Calculations on PdAlSi [F-43m] with r2SCAN yield a magnetic moment per atom of 0.00 Bohr magnetons per atom.
With r2SCAN+U+rVV10, we obtain for GeMoO5 [P4/n] an atomic volume of 12.0 Å³/atom.
With r2SCAN, we obtain for K2NiF4-type Sr2TiO4 (gap: HSE06, wavelength: 589, thickness: 500) a computed Kane energy parameter of the lowest vertical band-to-band transition of 0.00 eV.
With r2SCAN+rVV10, we obtain for a neutral O vacancy (V_O) in CsAsO3 [Pbcm] a total magnetic moment change ΔM upon vacancy formation of 0.00 Bohr magnetons.
With r2SCAN+rVV10, against HSE06's band edges, we obtain for Se substituting for Br (Se_Br) in copper aluminum bromide (CuAlBr4) [Pna2_1] a distance of the deepest charge transition level from the closer band edge of 1.90 eV, an acceptor level above the VBM of 1.90 eV and a defect capture barrier Eb (classical) of 2.49 eV.
Calculations on a (10-1)-oriented surface of CaLaAlTiO6 [Pc] with r2SCAN yield a γ_surf of 1.52 J/m².
With r2SCAN+U+rVV10, we obtain for calcium nickel oxide (Ca2Ni5O12) [P-1] an elastic shear modulus of 53 GPa and a modulus of elasticity of 139 GPa.
Calculations on Al7Ge2P7 [R3m] with r2SCAN+rVV10 yield a magnetic moment per atom of 0.00 Bohr magnetons per atom.
With PBEsol, we obtain for Ni(NO3)2 [P-1] a maximum local magnetic moment of 1.49 Bohr magnetons, a magnetisation μ0M of 0.00 T and an E(lowest non-FM order) − E(FM) of -10 meV per magnetic atom.
With r2SCAN, we obtain for lithium tin telluride (LiSn2Te3) [P4/mmm] a magnetic moment per atom of 0.00 Bohr magnetons per atom.
With r2SCAN, we obtain for gallium hafnium sulfide (GaHf4S8) [R-3m] a bulk modulus B of 27 GPa.
With r2SCAN+U, we obtain for chromium titanium oxide (Cr2Ti2O7) [Pc] a heat of formation of -2.87 eV/atom.
Calculations on cobalt titanium oxide (CoTi3O7) [P-1] with r2SCAN yield a bulk modulus B of 196 GPa.
With r2SCAN, we obtain for the (100) surface of Rb17CuC18O18N18 [C2] a γ_surf of 0.44 J/m².
In the lab, SiC (6H, P63mc) shows a density of 3.21 g/cm³. In the lab, SiC (cubic, F-43m) shows a smallest direct gap of 6.0 eV (300 K). With HSEsol, we obtain for SiC [P6_3] a computed smallest direct gap of 3.27 eV, a volumetric mass density of 3.23 g/cm3 and an energy above the convex hull of competing phases of 40 meV atom⁻¹.
With DD-r2SCANH with spin-orbit coupling, we obtain for YCdAsSe [P3m1] an energy by which the lowest direct gap exceeds the band gap with the DD-r2SCANH functional of 0.47 eV.
With r2SCAN, we obtain for the Fe-Cu-Al compound Fe3CuAl4 [P1] (remark: the magnetic order is undecided) a maximum local magnetic moment of 2.50 Bohr magnetons, a magnetisation μ0M of 0.00 T and a magnitude of the spin polarization at the Fermi level of 0.00 %.
Calculations on Ca4LaIr2ICl [I4/mcm] with r2SCAN yield a volumetric mass density of 5.64 g/cm3, an E_coh per atom of 4.25 eV/atom and a density of states at the Fermi level of 0.41 per eV per atom.
Calculations on interstitial Ag (Ag_i) in magnesium hafnium telluride (Mg4HfTe6) [P-31m] with r2SCAN+rVV10 (remark: in a cell of 22 atoms, may include the filling of a band) yield an interstitial silver binding energy of -0.92 eV.
Calculations on La4YON4 [Cm] with r2SCAN+rVV10 yield a bulk modulus B of 137 GPa.
With r2SCAN, we obtain for a (10-13)-oriented surface of Sm-Pd-Pb compound SmPd2Pb [P6_3/mmc] a γ_surf of 1.05 J/m².
Calculations on Na2PoO4 [Pbcn] with r2SCAN yield an elastic shear modulus of 29 GPa and a modulus of elasticity of 76 GPa.
Calculations on barium tantalum oxide (BaTaO3) [Pm-3m] with r2SCAN yield a volumetric mass density of 8.88 g/cm3, an E_coh per atom of 6.85 eV/atom and a density of states at the Fermi level of 0.232 per eV per atom.
With r2SCAN, we obtain for a (100)-oriented surface of rock-salt BaO [Fm-3m] (remark: on (100), with the saddle 0.33 eV below the gas) a dissociative adsorption barrier of gas-phase NH3 (r2SCAN) of 0.00 eV.
With HSE06, we obtain for magnesium tantalum oxide (MgTa2O6) [P312] a magnetic moment per atom of 0.00 Bohr magnetons per atom.
With r2SCAN+rVV10, we obtain for TaMo2Te5I [Pmmn] an elastic shear modulus of 29 GPa and a modulus of elasticity of 70 GPa.
Calculations on hafnium oxide (Hf3O) [R-3c] with r2SCAN yield an atomic volume of 17.1 Å³/atom.
Calculations on the Sr-Ir-Zn compound Sr2Ir2Zn [P-3m1] with r2SCAN+rVV10 yield a computed band gap of 0.00 eV.
Calculations on ZnAl2SiN4 [Pc] with HSE06 yield an atomic volume of 10.3 Å³/atom.
Calculations on calcium lanthanum tantalum nitride (CaLaTa4N8) [Amm2] with r2SCAN yield a magnetic moment per atom of 0.00 Bohr magnetons per atom.
Calculations on a (011)-oriented surface of Co-Ga-Al compound CoGa2Al [Cmcm] with r2SCAN yield a γ_surf of 1.30 J/m².
Calculations on the Lu-Ru-Al compound Lu2RuAl [Fm-3m] with r2SCAN yield a magnetic moment per atom of 0.00 Bohr magnetons per atom.